We ran LAK + Boltzmann transport on O/fcc Ir(100) (ordered, one O atom per 1×1 cell) ((1×1) surface cell) (remark: the same calculation in r2SCAN missed its lab check; the layer's order was imposed; the layer has no moiré or disorder to scatter from) and found that its diffuse scattering fraction 1 - p (0 for specular scattering) is 0.200 and its resistivity size-effect coefficient per surface, Δρ × t, thick-film limit is 1.50 μΩ cm nm. We ran LAK + Boltzmann transport on fcc Cu(110) roughened by a two-layer-high mound of about one monolayer of its own atoms (A = 108 Å² per surface cell) (remark: the same calculation in r2SCAN missed its lab check) and found that its diffuse scattering fraction 1 - p (0 for specular scattering) is 0.507, its direction-averaged (ρ − ρ_bulk)·d per surface of a thick film is 6.68 μΩ cm nm, its (ρ_film − ρ_0)·t/2 for a thick film with two identical surfaces, j ∥ [1-10] is 4.78 μΩ cm nm and its (ρ_film − ρ_0)·t/2 for a thick film with two identical surfaces, j ∥ [001] is 8.61 μΩ cm nm.